formula; space group; system; theory; remark; quadrupole coupling eQVzz/h of ²⁵Mg [MHz]; net spin on the atom (in its Voronoi cell) [electrons]
MgO; Fm-3m; Na on Mg's site next to Na on Mg's site, charge -1, spin 1/2, about C2v symmetry, nucleus: Mg with 6 O at 2.09 to 2.11 Å, 3.43 Å from the atom with the most spin, mean of 2 alike; hybrid DFT (HSE06); HSE06, which gave the structure, may spread the hole too far; 0.85; -0.002